Si₀.₅Ge₀.₅(100)-(2×1):H surface with one H bonded to each dimer atom, recoil ejection of Ge from the surface, kick along the outward normal to Ge, 3 Ge-Ge and 1 Ge-Si bonds to the surface, 2.66 Å below the highest atom, 1.22 nm² cell at 0 K, one trajectory at 11.21 eV recoil by r2SCAN molecular dynamics -> potential energy change at 87.49 fs 6.37 eV, potential energy change at 102.89 fs 7.06 eV, potential energy change at 124.89 fs 8.03 eV, potential energy change at 149.09 fs 8.86 eV, potential energy change at 177.69 fs 9.33 eV, potential energy change at 217.29 fs 9.23 eV